[r²SCAN shifted to the HSE06 gap] CaYbH2Cl2 [P4mm]: refractive index in the long-wavelength limit = 1.96, electronic dielectric constant = 3.84, refractive index at 589 nm = 2.04, Δn (long-wavelength limit) = 0.035, Δn at 589 nm = 0.055, energy at which direct absorption first reaches 1 per micrometre = 2.67 eV
[r²SCAN shifted to the HSE06 gap] AgHgPS₄ [Pc]: refractive index in the long-wavelength limit = 2.55, electronic dielectric constant = 6.50, refractive index at 589 nm = 2.75, Δn (long-wavelength limit) = 0.066, Δn at 589 nm = 0.081, energy at which direct absorption first reaches 1 per micrometre = 2.96 eV